1. formation of RhCl2 and SiCl4 from RhCl3 and SiCl3 via gas-phase abstraction: r²SCAN-D4//ωB97X-D3(BJ) (remark: the same calculation in ωB97M-V missed its lab check on activation energies; a ground state's spin is unsure) activation enthalpy at 298 K relative to the separated reactants on the doublet surface -38.4 kJ/mol
2. gas-phase oxidative addition of H2O to CuCl to form CuH(OH)Cl: r²SCAN-D4//ωB97X-D3(BJ) (remark: the same calculation in ωB97M-V missed its lab check on activation energies) ΔH‡(298 K) relative to separated reactants on the triplet surface 210.5 kJ/mol
3. gas-phase oxidative addition of HCl to IrCl(CO)3 to form IrHCl2(CO)3: r²SCAN-D4//ωB97X-D3(BJ) (remark: the same calculation in ωB97M-V missed its lab check on activation energies) enthalpy of activation at 298 K (singlet pathway, from separated reactants) 63.0 kJ/mol
4. gas-phase reaction cyclo[CH(SiCl3)CHCHCHCH] → cyclo[C(SiCl2)CHCHCHCH] + HCl: PBE0-D3(BJ) (remark: the same calculation in ωB97M-V missed its lab check on main-group barriers; the saddle lies below the separated products) enthalpy of activation at 298 K for a single step 280.5 kJ/mol, transition-state entropy relative to reactants at 298 K and 1 bar, one step 11 J/(mol K)
5. gas-phase reaction C6H5NH2 + Si(NH2)4 → NH3 + Si(NH2)3(NHC6H5), second reactant: a molecular model of an amino group; surface modeled: silicon nitride: r²SCAN-D4//ωB97X-D3(BJ) (remark: not checked against measurements) enthalpy of activation at 298 K (singlet pathway, from separated reactants) 100.1 kJ/mol
6. gas-phase ligand exchange MoO2(acac)2 + AlH3 → MoH(O)2(acac) + AlH2(acac), acac: acetylacetonate: r²SCAN-D4//ωB97X-D3(BJ) (remark: not checked against measurements) enthalpy of activation at 298 K (singlet pathway, from separated reactants) -77.1 kJ/mol
7. gas-phase reaction MoOCl3 + H2 → Mo(O)HCl2 + HCl: r²SCAN-D4//PBE0-D3(BJ) (remark: not checked against measurements) ΔH^‡ at 298 K for one step, referenced to isolated reactants 101.5 kJ/mol
8. gas-phase silylation Ta((CH3)3CN)(N(CH3)2)3 + SiH4 → Ta((CH3)3CN)(N(CH3)2)2(SiH3) + HN(CH3)2: PBE0-D3(BJ)//ωB97X-D3(BJ) (remark: not checked against measurements) enthalpy of activation at 298 K (singlet pathway, from separated reactants) 100.1 kJ/mol